[RPBE on rescaled r2SCAN geometries] TaC in Fm-3m, decohesion between adjacent (110) planes, tantalum and carbon in the top layer of each fracture surface, split between planes spaced 1.58 Å apart (remark: not checked against measurements; may be of another magnetic state): unrelaxed work of separation (both surfaces combined) = 6.88 J/m^2, maximum traction under rigid separation (estimated at the r2SCAN peak-traction opening) = 48.3 GPa
[r²SCAN] body-centred cubic W(110) / melt-quenched W2C / body-centred cubic W(110) structure with a W2C thickness near 10 Å, mean of 3 small samples, listed from the bottom up, close-packed rows parallel (remark: this method missed its lab check; a learned potential made the glass; the film has reacted with the leads): rigid-separation work at the weakest cleavage plane = 5.68 J/m^2, W_sep (relaxed) at the weakest rigid cut = 4.43 J/m^2